First-principles data

crystal & symmetry & system & functional & remark & result \\
\hline
bare ZrN(100) & - & ordered monolayer of the thiol C4H10S (R-SH → RS* + ½ H2, R = butyl), 3.82 molecules per nm², 2 per cell & rev-vdW-DF2 & this kind of calculation missed its lab check; such changes were mostly too negative & work function change upon coating 0.78 eV \\
zinc selenide (ZnSe) & - & Pt interstitial ($\mathrm{Pt_{i}}$) & G0W0@r2SCAN + r2SCAN relaxation energies & a lower state may be missing; spin-orbit coupling matters here, and is left out; less sure for a partly filled d or f shell; a charge may not be stable; the host's gap may be too narrow; not converged with the cell's size; not checked against measurements & (+1/+2) CTL above the VBM 0.38 eV \\
Ir & Fm-3m & cleavage through a sheet of Si on Ir sites in the (111) plane, 3.91 Si per nm² or 1 per 4 primitive cells of the plane, neutral cell, cut between atomic planes 2.22 Å apart & DFT-r2SCAN & - & normal traction T$_n$ at rigid opening δ = 0.25 Å 34.5 GPa; normal traction T$_n$ at rigid opening δ = 0.45 Å 39.3 GPa; normal traction T$_n$ at rigid opening δ = 0.65 Å 35.7 GPa; normal traction T$_n$ at rigid opening δ = 0.9 Å 27.9 GPa; normal traction T$_n$ at rigid opening δ = 1.4 Å 14.3 GPa; normal traction T$_n$ at rigid opening δ = 2.2 Å 4.11 GPa \\
clean GaSb (110) & - & reaction P (adatom) + Sb (top layer) → P (top layer) + Sb (adatom) (incorporation of an adatom), 1.58 nm² cell & RPBE//r2SCAN+rVV10 & not checked against measurements; includes a rearrangement of the surface & incorporation energy E$_{inc}$, negative for favourable incorporation -0.27 eV \\
volume diffusion of titanium in copper & - & - & DFT-r2SCAN & this method missed its lab check & Ti_Cu–V_Cu pair migration barrier 0.73 eV \\
the transition state for diffusion of F into the Si-terminated ZrSi2(021) surface & - & axes c < a < b, the most weakly bound atom of an adsorbed layer of 9.8 F atoms/nm² (6 per cell), with the others left on the surface, between its most stable site on the surface and that up to 2.58 Å deep & rev-vdW-DF2 & a whole plane shifted sideways, so it may depend on the slab's size; the saddle leads to a state with another adatom moved & maximal host-lattice displacement u$_{max}$ produced jointly by all F atoms in the cell 1.94 angstrom; host-lattice strain energy per cell due to all F atoms 4.53 eV \\
wurtzite GaN & P63mc & Ca on Ga's site next to In on Ga's site, charge +1, spin 1, about Cs symmetry, nucleus: Ga with 4 N at 1.91 to 1.99 Å, 1.99 Å from the atom with the most spin, mean of 2 alike & DFT-HSE06 & the isotropic part lacks core polarization & gallium-69 contact hyperfine constant -41.5 MHz; ⁶⁹Ga anisotropic hyperfine parameter b (A∥ = a + 2b) 0.95 MHz \\
*RhCl(CO)$_2$ → *Rh(CO)$_2$ + *Cl on CH$_3$*-precovered Rh(111), 6.0 CH$_3$* nm⁻² & - & 1.01 nm² cell & optB88-vdW//rev-vdW-DF2 & the same calculation in rev-vdW-DF2 missed its lab check on clean surfaces' barriers; the layer rearranges into a higher form than its reference, and a lower one may exist; the search may have missed a lower arrangement of the layer; any barrier to entering the layer is left out & apparent activation energy relative to the gas-phase reactant -2.76 eV \\
gas-phase reaction Ni(CH$_2$CHCH$_2$)$_2$ + PH$_3$ → Ni(CH$_2$CHCH$_2$)(PH$_2$) + CH$_3$CHCH$_2$ & - & - & ωB97M-V//ωB97X-D3(BJ) & this method missed its lab check on transition metals' reaction enthalpies & enthalpy of reaction at 298 K 67.4 kJ mol⁻¹; ΔG of reaction at 100 °C and 1 bar 46.5 kJ mol⁻¹; ΔG of reaction at 200 °C and 1 bar 41.1 kJ mol⁻¹; ΔG of reaction at 300 °C and 1 bar 35.7 kJ mol⁻¹; ΔG of reaction at 400 °C and 1 bar 30.4 kJ mol⁻¹ \\
VN & Fm-3m & in tension along [111], other stresses relaxed & DFT-r2SCAN & in r2SCAN the structure is unstable, or nearly so, even before it's strained & relative change in volume ΔV/V$_0$ under 1% tensile strain 0.4 %; relative change in volume ΔV/V$_0$ under 2.5% tensile strain 0.9 %; relative change in volume ΔV/V$_0$ under 5% tensile strain 1.8 %; relative change in volume ΔV/V$_0$ under 7.5% tensile strain 2.6 %; relative change in volume ΔV/V$_0$ under 10% tensile strain 3.2 %; relative change in volume ΔV/V$_0$ under 12.5% tensile strain 3.9 % \\
gas-phase ligand-exchange reaction MoO$_2$Br$_2$ + SiCl(CH$_3$)$_3$ → MoO$_2$BrCl + SiBr(CH$_3$)$_3$ & - & - & transition-state theory with Eckart tunneling on r2SCAN-D4//ωB97X-D3(BJ) & not checked against measurements & log₁₀ of the second-order rate constant (cm³ molecule⁻¹ s⁻¹) in the infinite-pressure limit at 100 °C -31.0; log₁₀ of the second-order rate constant (cm³ molecule⁻¹ s⁻¹) in the infinite-pressure limit at 200 °C -27.7; log₁₀ of the second-order rate constant (cm³ molecule⁻¹ s⁻¹) in the infinite-pressure limit at 300 °C -25.6; log₁₀ of the second-order rate constant (cm³ molecule⁻¹ s⁻¹) in the infinite-pressure limit at 400 °C -24.0 \\
gallium phosphide (GaP) & - & defect pair of a Ga-site vacancy and a N atom occupying a P lattice site ($\mathrm{V_{Ga}}$–$\mathrm{N_{P}}$), charge -1, C3v symmetry & PBEsol at r2SCAN's lattice & the cell may be too small & average N–Ga bond length (3 bonds of the defect N, 64-site supercell, single k-point) 1.907 angstrom \\
amorphous In-Zn oxide (In:Zn = 1:1) & - & Zn atom (bonded to 4 O; 3.58 Å from the defect) at an O vacancy holding one H (charge +1; as H on metal; the missing O was bonded to 1 In and 2 Zn; nearest metals Zn at 1.7 Å, Zn at 1.9 Å, In at 2.2 Å, Zn at 3.3 Å and Zn at 3.5 Å) & HSE06 on r2SCAN geometries & such values missed their lab check; a learned potential made the glass & ⁶⁷Zn quadrupolar coupling constant C_Q 23.6 MHz \\
cubic boron arsenide (BAs) & No. 216 & Ga replacing B at the coherent twin interface with (111) twin plane, a rotation twin, charge 0, relative to its site in the bulk & PBEsol on rescaled r2SCAN geometries (VASP) & not checked against measurements & relative defect energy ΔE at a hexagonal (h) site 1.1 Å from the fault mid-plane towards the anion-polar face -0.091 eV; site energy at 1.7 Å from the fault center toward the cation face (cubic stacking) -0.050 eV \\
oxygen vacancy with incorporated hydrogen near the interface between amorphous HfO$_2$ and the amorphous SiO$_2$ beneath it & - & 2.7 Å into the amorphous HfO2 from interface 1 & HISS & one site in one model; includes a wider rearrangement of the stack; a lower structure may be missing; the passivant doesn't stay bonded at the defect; a nearby site is lower; a lower state of another sort isn't counted; not checked against measurements & energy released on binding a free H atom, with the Fermi level at the valence-band maximum of amorphous HfO$_2$ 5.51 eV; energy released on binding a free H atom, with the Fermi level at mid-gap of amorphous HfO$_2$ 2.33 eV \\
Zr-site-substituted BaZrO$_3$ in the perovskite structure (2 Hf per 8 f.u.) & - & one quasi-random cell, stress-free, space group Cmcm, pseudocubic axes a ≤ b ≤ c, single domain at 0 K and fixed strain & DFT (LDA) & the same calculation in r2SCAN+rVV10 missed its lab check; its symmetry isn't settled & smallest eigenvalue of the static dielectric tensor 42.9; principal static dielectric constant ε$_2$ (ε$_1$ ≤ ε$_2$ ≤ ε$_3$) 47.6; static relative permittivity ε$_r$ (maximum principal value) 49.4 \\
bare Mo(110) surface & - & C atom (bonded to 3 H and C, and to Mo of the surface) of intact adsorbed Ta(NtBu)(NEt2)3, coverage 0.65 per nm² & r2SCAN ΔSCF on r2SCAN+rVV10 geometries & not checked against measurements & core-level C 1s binding-energy shift (relative to C bonded to 3 H and C in gaseous Ta(NtBu)(NEt2)3, a mean over 6 such atoms, after adding the adsorbate-free surface's work function) -0.83 eV; initial-state part of the C 1s shift (relative to C bonded to 3 H and C in gaseous Ta(NtBu)(NEt2)3, a mean over 6 such atoms, after adding the adsorbate-free surface's work function) 1.96 eV; final-state (screening) part of the C 1s shift (relative to C bonded to 3 H and C in gaseous Ta(NtBu)(NEt2)3, a mean over 6 such atoms, after adding the adsorbate-free surface's work function) -2.79 eV \\
a-InGaZnO$_4$ & - & reaction Zn-O + NH3 → Zn-NH2 + H-O of one molecule with one Zn-O bond, at one 1.95 Å bond picked for a low transition state and for a low product, with the attacked Zn bonded to 4 O, and the leaving O to 2 Zn, 1 Ga and 1 In at angles of 90°, 104° and 157° to the bond & PBE0-D3(BJ) on r2SCAN+rVV10 geometries & a learned potential made the glass; the attacked bond doesn't fully break & calculated Γ-point band gap of the product supercell 3.04 eV \\
perovskite BaTiO3 with 2 La for Ba and 2 Sc for Ti in 8 formula units & - & one quasi-random cell, stress-free, space group Cm, pseudocubic axes a ≤ b ≤ c, single domain at 0 K and fixed strain & DFT-PBEsol & the same calculation in r2SCAN+rVV10 missed its lab check; seems to include a switch that may be irreversible; the cell is polar, so this may be a frozen ferroelectric's response & c-axis large-signal dielectric constant κ for a ±1 MV/cm field swing 277; P(1 MV/cm) − P(0) along c in the stiffer sense 5.46 μC cm⁻²; energy storage density at 1 MV/cm in the stiffer direction along the c axis 2.60 J/cm³; induced polarization at 1 MV/cm in the softer direction along the c axis 43.41 μC cm⁻²; energy stored per unit volume at 1 MV/cm with the field along c in the more easily polarised sense 6.56 J/cm³ \\
H-decorated V_O near the interface between SiO$_2$ and the polar GaN surfaces & - & 1.4 Å into the amorphous SiO2 from interface 2, the N face, (000-1), of GaN against SiO2 & HISS & one site in one model; a metastable level in HSE06; the passivant doesn't stay bonded at the defect; a nearby site is lower; a lower state of another sort isn't counted; the same calculation in HSE06 missed its lab check & thermodynamic charge-state transition energy (+2/+1) from the valence band top of GaN 1.21 eV \\
gas-phase reaction WO$_2$Cl$_2$ + HBr → WO$_2$BrCl + HCl & - & - & ωB97X-D3(BJ) & - & first reactant's reacting W–Cl bond length 2.25 angstrom; W-Cl Mayer BO (reacting bond, reactant 1) 1.09; first reactant's Hirshfeld charge on tungsten 0.78 e; second reactant's reacting H–Br bond length 1.42 angstrom; BO_Mayer(H–Br) of the reacting bond in reactant 2 0.99 \\
P diffusion along the coincidence-site-lattice interface between Rh(111) and O-terminated α-quartz SiO$_2$(0001) & - & matched at 13:4 surface cells, rotated by 13.9°, SiO2 strained by -1.5% and -1.5% & DFT-PBEsol & the same calculation in r2SCAN missed its lab check; an idealized interface & E(substitutional P) − E(most stable P state there) 0.08 eV; energy difference between the substitutional P–vacancy pair on Rh sites and the most stable state of P there 0.27 eV \\
the reaction NiCp2* → Ni(Cp)* + (Cp)* on Ni/Si-terminated NiSi(111) precovered with 2.6 N(CH3)2 per nm² & - & 1.54 nm² cell & harmonic transition-state theory on rev-vdW-DF2 & this method missed its lab check on clean surfaces' barriers; only an estimate, as no saddle converged; may be too fast, as any rise to the separated fragments isn't counted & log10(k$_f$/s⁻¹) at 200 °C -1.0; log10(k$_f$/s⁻¹) at 300 °C 1.4; log10(k$_f$/s⁻¹) at 400 °C 3.1 \\
pristine α-Al$_2$O$_3$(0001) & - & Cl atom (in Cl5W; bonded to W, and to Al of the surface; Cl-W 2.87 Å, Cl-surface Al 2.23 Å) of reacted WCl6 (split into Cl5OW (with O from the slab, on Al) and Cl (on Al)), coverage 0.73 per nm² & r2SCAN ΔSCF on r2SCAN+rVV10 geometries & its lab check passed, but had no case like this; other products may be lower & Cl 2p3/2 binding energy (referenced to the vacuum level of the adsorbate-free surface, calibrated to one measured line) 203.85 eV \\
bond cleavage in SiHCl$_3$* yielding SiHCl$_2$* and Cl* on the Co/Si-terminated (100) facet of CoSi decorated with Si adatoms at 13.7 nm⁻² & - & 1.17 nm² cell & RPBE//rev-vdW-DF2 & the saddle is mainly another motion than the bond's breaking; it binds differently on the clean surface & TS energy shift, covered minus clean surface, gas-referenced 1.07 eV \\
V_O + 2H defect close to the β-Ga$_2$O$_3$(-201)/amorphous Al$_2$O$_3$ interface & - & 0.7 Å into the amorphous Al2O3 from interface 2 & DFT-r2SCAN & one site in one model; a metastable level in HSE06; the passivant doesn't stay bonded at the defect; its depth differs with its charge; the same calculation in HSE06 missed its lab check & thermodynamic transition level ε(+4/+3) relative to the β-Ga$_2$O$_3$ VBM 2.65 eV; thermodynamic transition level ε(+3/+2) relative to the β-Ga$_2$O$_3$ VBM 1.49 eV \\
amorphous WO3 & - & reaction W-O + H2S → W-SH + H-O of one molecule with one W-O bond, at one 2.02 Å bond picked as typical, with the attacked W bonded to 5 O, and the leaving O to 2 W at an angle of 170° to the bond & r2SCAN+rVV10 & barely checked against measurements; a learned potential made the glass; its cells are open ones, with large voids; probably about 0.2 eV too low, to judge by coupled cluster on molecules; the search is unsure in glasses with a metal; the attacked bond doesn't fully break & transition-state energy relative to the gas-phase molecule and pristine glass 0.38 eV \\
(101) face of α-cristobalite (SiO$_2$) bearing 4.9 single silanols (≡Si–OH) per square nanometre & - & reaction O-SiH3* + OH → O-SiH2(OH)* + H (ligand's substitution by a radical; following O-H* + SiH3(NiPr2) → O-SiH3* + HNiPr2; the grafted Si is bonded to one O of the surface), 1.63 nm² cell & r2SCAN+rVV10 & - & calculated thin-slab band gap including surface states before the reaction 6.60 eV; calculated post-reaction bandgap of the thin slab with surface states included and any volatile product desorbed 6.62 eV \\
HZO (HfZrO$_4$) & No. 7 & Al atom occupying a Zr lattice site ($\mathrm{Al_{Zr}}$), net spin 1 μB at charge 0 and 0 μB at charge -1 & DD-r2SCAN & the same atoms are lower as another defect; the host also self-traps holes; such barriers missed their lab check, and real ones can be far lower & Marcus barrier for hole capture in charge state -1 0.00 eV \\
(111) surface of aluminum, initially bare, with 1.2 bromine atoms added per square nanometer & - & recoil ejection of AlBr from the surface, kick along the outward normal to the group AlBr as a whole, which has 6 Al-Al bonds to the surface and whose Al lies 2.37 Å below the highest atom, 0.83 nm² cell at 0 K & RPBE on r2SCAN geometries & the same calculation in r2SCAN missed its lab check on differences between elements' cohesive energies & frozen-fragment dissociation energy for loss of neutral AlBr 1.88 eV \\
intermediate of the gas-phase protolysis Ti(CH3)2Cp2 + HI → Ti(CH3)Cp2I + CH4 & - & singlet, whose only reacting bonds are the old Ti-C and the new H-C & ωB97X-D3(BJ) & - & H–C distance (bond formed in the reaction) 1.12 angstrom; MBO of the H–C bond that forms in the reaction 0.81 \\
a-InGaZnO (In:Ga:Zn = 4:1:1) & - & O atom (bonded to 1 In and 3 Zn at 1.92 to 2.12 Å), defect-free, quenched sample 7 & r2SCAN with semicore states & such values missed their lab check; a learned potential made the glass & nuclear quadrupole coupling constant C_Q of ¹⁷O 3.46 MHz \\